[r2SCAN] amorphous In-Zn-O with In:Zn = 1:5, O atom (neighbours Zn at 1.94 Å (which has 4 O), Zn at 2.02 Å (4 O), In at 2.11 Å (5 O), In at 2.31 Å (5 O); 2.4 Å from the defect) at an O vacancy (charge +2; the missing O was bonded to 2 In and 2 Zn; nearest metals Zn at 2.3 Å, Zn at 2.4 Å, In at 2.4 Å, In at 2.7 Å and Zn at 2.9 Å) (remark: not checked against measurements; a learned potential made the glass; without the cell's charged background, about 0.2 eV higher per unit of positive charge; with the core hole its sign may differ): initial-state chemical shift of the O 1s binding energy from its mean in the defect-free film = 0.57 eV, O 1s binding energy shift in the initial-state approximation, relative to the same atom without the defect = 0.78 eV
[LAK on r²SCAN geometries] amorphous In-Zn-O with In:Zn = 2:1, O atom (bonded to 3 In; 2.77 Å from the defect) at an O vacancy holding two H (charge 0; as two H on metals; the missing O was bonded to 2 In and 2 Zn; nearest metals Zn at 2.1 Å, In at 2.3 Å, In at 2.5 Å, In at 3.0 Å and Zn at 3.3 Å) (remark: such values missed their lab check; a learned potential made the glass; includes a lasting rearrangement of the glass): NQCC C_Q for ¹⁷O = 4.58 MHz
[optB86b-vdW] a bilayer of H-WSeTe (Se-W-Te from the bottom) on H-WSeTe (Te-W-Se from the bottom) in AbA BaB stacking, sites lettered from the bottom, anions in capitals (remark: not checked against measurements; sensitive to the choice of valence shells): vertical distance between the nearest atomic planes of adjacent layers = 3.151 Å
[harmonic transition-state theory on r²SCAN+rVV10//rev-vdW-DF2] SiH₃N(CH₃)₂* scission to SiH₂N(CH₃)₂* + H* on Si-terminated IrSi (011) (axis convention b < a < c) precovered by 19.1 Ir nm⁻², surface cell area 1.57 nm² (remark: the same calculation in rev-vdW-DF2 missed its lab check on clean surfaces' barriers; the saddle is mainly another motion than the bond's breaking; may be too fast, as any rise to the separated fragments isn't counted): log10 of the reactive sticking probability at 300 °C = 0.0